Calculated properties

[optB88-vdW] hexagonal Sn₄Ga₆PdCuCa₆ [No. 189] (remark: doubtful: it includes the strain energy of another functional's geometry): ΔE_mix vs. P-62m Ca₃PdGa₃Sn₂ and P-62m Ca₃CuGa₃Sn₂ = -3.169 meV per atom